{"compound": "hydroxylated monoclinic HfO2(-111) surface (2.3 terminal OH/nm², 2.3 bridging OH/nm²)", "system": "O atom (bonded to C and Hf, and to Hf of the surface; one of 2 alike) of intact adsorbed Hf(OiPr)4, adsorption density 0.57 nm⁻²", "method": "PBEsol ΔSCF on r2SCAN+rVV10 geometries", "remark": "not checked against measurements", "core-level O 1s binding-energy shift (relative to O bonded to C and Hf in gaseous Hf(OiPr)4) [eV]": -0.18}
{"compound": "silanol-terminated SiO2 (α-cristobalite, (101) face) with 4.9 single ≡Si–OH sites per nm²", "system": "O atom (in C12H14O3Y; bonded to 2 O) of the adsorbed product of the step O-Y(MeCp)2* + O3 → O-Y(MeCp)(MeCpO3)* (earlier: Y(MeCp)3 binds at O-H and loses MeCp as MeCpH), adsorption density 0.61 nm⁻²", "method": "r2SCAN ΔSCF on r2SCAN+rVV10 geometries", "remark": "not checked against measurements; the product may have lower forms; less sure, as electrons probably drifted into a level that the hole pulls down", "core-level O 1s binding-energy shift (relative to O bonded to 2 O in gaseous O3) [eV]": -7.46, "final-state (screening) part of the O 1s shift (relative to O bonded to 2 O in gaseous O3) [eV]": -2.52}
{"compound": "Hf0.5Zr0.5O2/SiO2 on a (001)-oriented silicon substrate", "system": "O atom (bonded to 1 Hf at 2.01 Å and 2 Zr at 2.18 to 2.20 Å; 2.7 Å from the defect's centre; 1.9 Å into the amorphous Hf0.5Zr0.5O2 from the SiO2/Hf0.5Zr0.5O2 interface nearest the channel's lower face) at an O vacancy (charge 0; 2.8 Å into the amorphous Hf0.5Zr0.5O2 from the SiO2/Hf0.5Zr0.5O2 interface nearest the channel's lower face) in a stack", "method": "r2SCAN ΔSCF on HSE06 geometries", "remark": "atoms' shifts narrowly missed their lab check; one small model of the interface; a final state kept from drawing electrons into an empty level; includes this model's interface dipole", "core-level O 1s binding-energy shift (relative to the mean line inside the amorphous SiO2 on the channel's upper face without the defect) [eV]": -1.89}
{"compound": "amorphous indium gallium zinc oxide with an atomic ratio of In:Ga:Zn = 1:4:1", "system": "O atom (neighbours Ga at 1.92 Å (which has 4 O), Zn at 2.13 Å (4 O), In at 2.14 Å (6 O), In at 2.16 Å (5 O); 3.77 Å from the defect) at an O vacancy holding two H (charge 0; as two H on metals; the missing O was bonded to 2 Ga and 1 Zn; nearest metals Ga at 1.8 Å, Ga at 2.4 Å, Zn at 2.6 Å, Ga at 3.0 Å and Ga at 3.6 Å)", "method": "HSE06 ΔSCF on r2SCAN geometries", "remark": "not checked against measurements; a learned potential made the glass; includes a lasting rearrangement of the glass", "core-level O 1s binding-energy shift (relative to its element's mean in the defect-free film) [eV]": 0.42}